DFT-HSE06 gives Sn3Ge3C4 (R3m) a density of states within about 0.2 eV of the Fermi energy of 0.226 states/eV per atom.